DFT results

Heusler Fe2TiSn [Fm-3m]
functional: r2SCAN
formation energy from the elements: -0.12 eV/atom